DFT results

Within r2SCAN meta-GGA, Zr3MoN6 (#36) is found to have a calculated density of 6.06 g/cc, a signed distance to the hull of all other phases (positive above) of 19 meV per atom and a cohesive energy E_c of 6.52 eV per atom.

Nb18Al6C12O (P-62m) (no spin) was studied in r2SCAN meta-GGA, where its calculated density equals 6.80 g/cc, its cohesive energy E_c equals 6.98 eV per atom and its DOS(E_F) equals 0.30 per eV per atom.

Within r2SCAN+rVV10, gamma-TiAl (P4/mmm) is found to have a calculated density of 3.89 g/cc, a cohesive energy E_c of 4.77 eV per atom and a DOS(E_F) of 0.763 per eV per atom. Experiment gives TiAl (L1_0, P4/mmm) a cohesive energy of 4.51 eV per atom. Experiment gives TiAl (γ, P4/mmm) a density of 3.83 g/cm³.

ZrTi2O (#65) was studied in r2SCAN meta-GGA, where its calculated density equals 5.69 g/cc, its signed distance to the hull of all other phases (positive above) equals -29 meV per atom, its cohesive energy E_c equals 6.03 eV per atom and its DOS(E_F) equals 0.57 per eV per atom.

bismuth tantalate (BiTaO4) (#2) was studied in r2SCAN meta-GGA, where its calculated density equals 9.22 g/cc, its signed distance to the hull of all other phases (positive above) equals 8 meV per atom and its cohesive energy E_c equals 5.99 eV per atom. As measured, BiTaO4 (phase not stated) has a density of 9.149 g/cm³ (from XRD lattice parameters).

HfTi2O6 (#60) was studied in r2SCAN meta-GGA, where its calculated density equals 6.52 g/cc, its signed distance to the hull of all other phases (positive above) equals 9 meV per atom and its cohesive energy E_c equals 7.12 eV per atom.

Within GGA-PBEsol, Cu16Cd7ZnO32 (#82) is found to have a calculated density of 6.75 g/cc and a signed distance to the hull of all other phases (positive above) of 10 meV per atom.

La3Pt4In4 (Immm) was studied in r2SCAN meta-GGA, where its calculated density equals 10.72 g/cc, its signed distance to the hull of all other phases (positive above) equals -4 meV per atom, its cohesive energy E_c equals 5.04 eV per atom and its DOS(E_F) equals 0.48 per eV per atom.

Ba2Zn(PO4)2 (#12) was studied in r2SCAN meta-GGA, where its calculated density equals 4.18 g/cc, its signed distance to the hull of all other phases (positive above) equals 37 meV per atom and its cohesive energy E_c equals 5.49 eV per atom.

Within r2SCAN+rVV10, Sr3AlSb3 (Cmce) is found to have a calculated density of 4.56 g/cc, a signed distance to the hull of all other phases (positive above) of -25 meV per atom and a cohesive energy E_c of 3.64 eV per atom. As measured, Sr3AlSb3 (Cmce) has a density of 4.58 g/cm³ (orthorhombic, X-ray density).

Within r2SCAN meta-GGA, Ti3Re2Tl (#123) is found to have a calculated density of 12.07 g/cc, a signed distance to the hull of all other phases (positive above) of -1 meV per atom, a cohesive energy E_c of 5.54 eV per atom and a DOS(E_F) of 0.52 per eV per atom.

Nb4GaSnC2 (P-6m2) was studied in r2SCAN meta-GGA, where its calculated density equals 8.00 g/cc, its signed distance to the hull of all other phases (positive above) equals 9 meV per atom, its cohesive energy E_c equals 6.42 eV per atom and its DOS(E_F) equals 0.45 per eV per atom.

Within r2SCAN meta-GGA, V15SbSi8O56 (#146) is found to have a calculated density of 3.09 g/cc, a signed distance to the hull of all other phases (positive above) of 79 meV per atom and a cohesive energy E_c of 5.88 eV per atom.

Within r2SCAN meta-GGA, BiInO4 (#65) is found to have a calculated density of 8.03 g/cc, a signed distance to the hull of all other phases (positive above) of 27 meV per atom, a cohesive energy E_c of 3.97 eV per atom and a DOS(E_F) of 0.01 per eV per atom.

Ta3S2 (Aem2) was studied in r2SCAN meta-GGA, where its calculated density equals 11.00 g/cc, its signed distance to the hull of all other phases (positive above) equals -45 meV per atom, its cohesive energy E_c equals 6.84 eV per atom and its DOS(E_F) equals 0.07 per eV per atom.

Within r2SCAN meta-GGA, Ca5Ni3 (#140) is found to have a calculated density of 3.17 g/cc, a signed distance to the hull of all other phases (positive above) of 93 meV per atom, a cohesive energy E_c of 3.05 eV per atom and a DOS(E_F) of 0.61 per eV per atom.

Within GGA-PBEsol, CeZrIn6 (#123) is found to have a calculated density of 8.26 g/cc, a signed distance to the hull of all other phases (positive above) of 0 meV per atom and a DOS(E_F) of 0.87 per eV per atom.

Within r2SCAN meta-GGA, barium orthostannate (Ba2SnO4) (#123) is found to have a calculated density of 6.61 g/cc, a signed distance to the hull of all other phases (positive above) of 37 meV per atom and a cohesive energy E_c of 5.25 eV per atom. As measured, Ba2SnO4 (I4/mmm) has a density of 6.4 g/cm³ (nanostructure, experimental, nanocrystalline powder, hydrostatic in toluene).

Hf8BC7 (Fm-3m) (no spin) was studied in r2SCAN meta-GGA, where its calculated density equals 12.49 g/cc, its cohesive energy E_c equals 7.94 eV per atom and its DOS(E_F) equals 0.18 per eV per atom.

NbCuSi2 (#129) was studied in r2SCAN meta-GGA, where its calculated density equals 6.33 g/cc, its signed distance to the hull of all other phases (positive above) equals -36 meV per atom, its cohesive energy E_c equals 5.36 eV per atom and its DOS(E_F) equals 0.16 per eV per atom.

Within r2SCAN meta-GGA, Hf2AuN (#194) is found to have a calculated density of 14.88 g/cc, a signed distance to the hull of all other phases (positive above) of 93 meV per atom, a cohesive energy E_c of 6.42 eV per atom and a DOS(E_F) of 0.29 per eV per atom.

Ca5In3 (I4/mcm) was studied in r2SCAN meta-GGA, where its calculated density equals 3.44 g/cc, its signed distance to the hull of all other phases (positive above) equals 26 meV per atom, its cohesive energy E_c equals 2.67 eV per atom and its DOS(E_F) equals 0.72 per eV per atom.

Within r2SCAN meta-GGA, Ti5VC3 (#12) is found to have a calculated density of 4.72 g/cc, a signed distance to the hull of all other phases (positive above) of 55 meV per atom, a cohesive energy E_c of 6.35 eV per atom and a DOS(E_F) of 0.57 per eV per atom.

Within r2SCAN meta-GGA, NiRhGe2 (#11) is found to have a calculated density of 8.86 g/cc, a signed distance to the hull of all other phases (positive above) of 3 meV per atom, a cohesive energy E_c of 4.87 eV per atom and a DOS(E_F) of 0.30 per eV per atom.